Crystal  Symmetry  System  Method  Remark  Result  observed
monoclinic TaNiB₂  C2/m, #12  -  GGA-PBEsol  -  K0 296 GPa  -
In2Ga3O6N  Imm2  -  r²SCAN  -  mass per unit volume 5.94 g cm⁻³; energy relative to competing phases 70 meV atom⁻¹; cohesion energy 4.61 eV atom⁻¹  -
monoclinic Gd₂CuTiO₆  P2₁/m, #11  -  r²SCAN  -  largest local moment 6.86 Bohr magnetons; magnetization 0.00 T; E(lowest non-FM order) − E(FM) -22 meV per magnetic atom  -
rhombohedral HfV(BO₃)₂  R-3, #148  -  r²SCAN+U  -  magnetization M 0.00 μB/atom  -
TiGe2O6  P42/mnm  temperature: 300, grain: 20  Boltzmann equation in the hybrid HSE06  -  average κL at 300 K (HSE06, BTE) 17.90 W/(m·K); min. principal κL (300 K, BTE, HSE06) 16.20 W/(m·K); HSE06 Boltzmann-transport lattice thermal conductivity anisotropy (highest/lowest direction) at 300 K 1.31; mean frequency-normalised phonon linewidth at 300 K from HSE06 Boltzmann transport 1.66 %; relative coherence contribution to the lattice thermal conductivity at 300 K (BTE, HSE06) 4.22 %; HSE06 mean lattice thermal conductivity κ_lat at 300 K including boundary scattering in 20 nm grains 6.9 W/(m·K)  -
orthorhombic silica (SiO₂)  Pna2₁, #33  -  r²SCAN, of the electrons alone, at long wavelengths  -  birefringence 0.003; optical refractive index 1.467  SiO2 (quartz (amethyst), P3121): size of the birefringence = 0.009 (single crystal); SiO2 (quartz, P3121): refractive index = 1.5418 (at 656.3 nm, 293 K)
rhombohedral Ba₁₁Zr₅Sb₆O₃₃  R3m, #160  -  r²SCAN with independent particles and HSE06's gap, at long wavelengths  -  long-wavelength birefringence in the independent-particle approximation 0.021; independent-particle refractive index in the long-wavelength limit 2.15  -
orthorhombic scandium oxyfluoride (ScOF)  Pca2₁, #29  -  r²SCAN  -  K0 148 GPa  -
tetragonal CdAl₄P₄S  I-4, #82  temperature: 300  Boltzmann equation in r²SCAN  -  average lattice thermal conductivity at 300 K (r2SCAN) 12.6 W/(m·K); lowest directional κL at 300 K (r2SCAN, phonon BTE) 12.08 W/(m·K); anisotropy factor κ_lat(max)/κ_lat(min) at T = 300 K from the BTE with the r2SCAN meta-GGA 1.07; mean relative phonon linewidth at 300 K (BTE, r2SCAN) 0.67 %; relative coherence contribution to the lattice thermal conductivity at 300 K (BTE, r2SCAN) 1.11 %  -
Sr3IrO6  P21/c  -  r²SCAN  -  elastic shear modulus 48 GPa; elastic modulus 126 GPa  -
Ba7Ca2Mn5O20  C2  -  r²SCAN+U  -  largest local moment 2.56 Bohr magnetons; magnetization 0.00 T; E(lowest non-FM order) − E(FM) -12 meV per magnetic atom  -
monoclinic lead fluorosilicate (PbSiF₆)  C2/c, #15  -  the Bethe-Salpeter equation (on r²SCAN's bands)  -  lowest singlet exciton binding energy from the Bethe–Salpeter equation 1.141 eV; energy offset ΔE of the lowest optically bright exciton from the lowest singlet state 0.000 meV; splitting between the lowest singlet and the first non-dark singlet 0.000 meV; total oscillator strength per unit volume of the lowest-energy bright exciton 7.51 per nm³; oscillator strength of the first bright exciton along its strongest polarization direction 22.5 per nm³; E(S1) − E(T1) 984.9 meV  -
NaLiMg2Al(PO4)3  Iba2  (001) surface  r²SCAN  may be polar  specific surface energy 1.57 J/m²  -
hexagonal Hf₂V₃Si  P6₃/mmc, #194  no spin  r²SCAN  -  mass per unit volume 9.31 g cm⁻³; cohesion energy 5.56 eV atom⁻¹; electronic density of states at the Fermi level N(EF) 1.191 per eV per atom  -
MnB4  Pnnm  (101) surface  r²SCAN  -  specific surface energy 2.06 J/m²  -
LiZnTiVN4  I-4  (101) surface  r²SCAN  -  specific surface energy 1.54 J/m²  -